compound  symmetry  case  functional  volume [Å³/atom]
Sn₅SiC₄  Cm, No. 8  at 4 GPa  DFT (PBEsol)  16.3